Formula, Method, Remark, Result
Zr2Ni on 6H-SiC(000-1), DFT (r2SCAN), -, interface energy per unit area 0.26 J/m^2
LaOF(001) (P4/nmm)/Cu₂CdSnTe₄(001) (I4̄2m) junction, r2SCAN+rVV10 with HSE06 band edges, -, valence band lineup (LaOF measured from Cu₂CdSnTe₄) -2.18 eV; conduction band lineup (LaOF measured from Cu₂CdSnTe₄) 3.70 eV
LaMg₂(111) (Fd3̄m) contact to B₆O(0001) (R3̄m), r2SCAN+rVV10 with HSE06 band edges, this method failed a lab check: a barrier's change between two metals on one substrate, n-type barrier height 0.07 eV; p-type barrier height 2.74 eV
Zn₃Cd gate electrode on amorphous ZrO₂, DFT (r2SCAN), a learned potential made the glass, work function Φ of the detached electrode 4.032 eV; rigid work of separation 0.647 J/m^2
amorphous SiTiO4 on 3C-SiC, dielectric-dependent PBE0, a learned potential made the glass; this method failed its lab check, "calculated Eg,ins 6.579 eV"
YGa on AlN(0001), DFT (r2SCAN), -, interface energy per unit area 1.76 J/m^2
TeO₂(101) (paratellurite type)/W(110) interface, r2SCAN+rVV10 with HSE06 band edges, -, n-type barrier height 1.84 eV
CdAs₂(100) (I4₁22)/TeO₃(011̄2) (R3̄c) stack, r2SCAN+rVV10, -, work of separation 2.20 J/m^2; minimum interfacial distance 1.77 Å; interface dipole -4.11 eV
Ni₂Si/CdS(0001̄) metal-semiconductor junction, DFT (r2SCAN), -, interface energy per unit area 1.37 J/m^2
"junction between Pb0.5Sr0.5SnO3 and BiY0.5Sc0.5O3, strained to BiY0.5Sc0.5O3 (001)", a dielectric-dependent hybrid+SOC, -, valence band lineup (Pb0.5Sr0.5SnO3 measured from BiY0.5Sc0.5O3) -0.397 eV; calculated band gap of Pb0.5Sr0.5SnO3 3.124 eV; calculated band gap of BiY0.5Sc0.5O3 3.568 eV
P63/mmc Lu(10-10) on P4mm BaTiO3(100), r2SCAN+rVV10, this method failed a lab check: work of separation, work of separation 2.81 J/m^2
Mg₂Ge(111) (Fm3̄m)/Mg₄Ta₂O₉(0001) (P3̄c1) stack, r2SCAN+rVV10, -, work of separation 1.16 J/m^2; minimum interfacial distance 1.99 Å; interface dipole 1.71 eV